formula & case & theory & remark & result \\
\hline
formation of C* and OH* from CH* and O* on the Rh(100) facet & - & harmonic transition-state theory on rev-vdW-DF2 & this method missed its lab check on barriers & 200 °C forward rate constant per site at unit coverages, log10(k/s⁻¹) -5.6; 300 °C forward rate constant per site at unit coverages, log10(k/s⁻¹) -2.5; 400 °C forward rate constant per site at unit coverages, log10(k/s⁻¹) -0.3; log10 of the reverse reaction rate per site in s⁻¹ at unit coverages and 300 °C -4.1 \\
HCOOH* → HCO* + OH* on C₆H₆/Mo(321) (C₆H₆ precoverage = 1.2 nm⁻²) & A = 1.67 nm² & harmonic transition-state theory on optB88-vdW//rev-vdW-DF2 & the same calculation in rev-vdW-DF2 missed its lab check on clean surfaces' barriers & log10 k_f(200 °C) in s⁻¹ 11.3; log10 k_f(300 °C) in s⁻¹ 11.6; log10 k_f(400 °C) in s⁻¹ 11.8; log10 of the reverse reaction rate per site in s⁻¹ at unit coverages and 300 °C -4.1 \\
the reaction SiHCl3* → SiHCl2* + Cl* on Ni/Si-terminated NiSi(111) precovered with 7.8 Ni per nm² & 1.16 nm² cell & harmonic transition-state theory on r2SCAN+rVV10//rev-vdW-DF2 & the same calculation in rev-vdW-DF2 missed its lab check on clean surfaces' barriers; an adsorbed state may be short-lived; it may split as it lands; only an estimate, as no saddle converged & log10 k_f(200 °C) in s⁻¹ 10.6; log10 k_f(300 °C) in s⁻¹ 10.9; log10 k_f(400 °C) in s⁻¹ 11.1 \\
cleavage of adsorbed SiH₄ to adsorbed SiH₃ plus adsorbed H on Ru/Si-terminated CsCl-type RuSi(110) precovered to 2.1 tmm per nm² & 0.97 nm² cell, tmm: trimethylenemethane & harmonic transition-state theory on rev-vdW-DF2 & this method missed its lab check on clean surfaces' barriers; it may split as it lands & log10 k_f(200 °C) in s⁻¹ 10.4; log10 k_f(300 °C) in s⁻¹ 10.9; log10 k_f(400 °C) in s⁻¹ 11.3 \\
reaction Ir(MeCp)(cod)* → Ir(cyclo[C(CH2)CHCHCHCH])(cod)* + H* on Ir(211) & cod: 1,5-cyclooctadiene & harmonic transition-state theory on RPBE//rev-vdW-DF2 & an adsorbate's ring lies on the surface, and has nearly left its metal & log10 k_f(200 °C) in s⁻¹ 7.5; log10 k_f(300 °C) in s⁻¹ 8.4; log10 k_f(400 °C) in s⁻¹ 9.1; log10 of the reverse reaction rate per site in s⁻¹ at unit coverages and 300 °C 1.1 \\
the reaction Ru(C2H5)Cp(CO)2* → Ru(C2H5)(CO)2* + (Cp)* on Ru(0001) precovered with 7.5 CO per nm² & 1.59 nm² cell & harmonic transition-state theory on r2SCAN+rVV10//rev-vdW-DF2 & the same calculation in rev-vdW-DF2 missed its lab check on clean surfaces' barriers; DFT didn't follow the whole path; may be too fast, as any rise to the separated fragments isn't counted & log10 k_f(200 °C) in s⁻¹ -1.6; log10 k_f(300 °C) in s⁻¹ 1.0; log10 k_f(400 °C) in s⁻¹ 2.9; log10(reaction probability per collision from the gas) at 300 °C, site blocking by the layer ignored 0.0 \\
dissociation of adsorbed Al(CH₃CH(CH₂)CH₃)F into adsorbed AlF and CH₃CH(CH₂)CH₃ on Al-terminated Ni₂Al₃(10-11) & - & harmonic transition-state theory on RPBE//rev-vdW-DF2 & - & log10 k_f(200 °C) in s⁻¹ 5.2; log10 k_f(300 °C) in s⁻¹ 6.5; log10 k_f(400 °C) in s⁻¹ 7.4; log10 of the reverse reaction rate per site in s⁻¹ at unit coverages and 300 °C 2.3 \\
reaction HfCp2Cl2* + SiCl3* → HfCp2Cl* + SiCl4* on Si-terminated HfSi(210) (axes b < c < a) & - & harmonic transition-state theory on rev-vdW-DF2 & this method missed its lab check on barriers; only an estimate, as no saddle converged; further bonds break past the saddle & 200 °C forward rate constant per site at unit coverages, log10(k/s⁻¹) -10.4; 300 °C forward rate constant per site at unit coverages, log10(k/s⁻¹) -6.2; 400 °C forward rate constant per site at unit coverages, log10(k/s⁻¹) -3.3 \\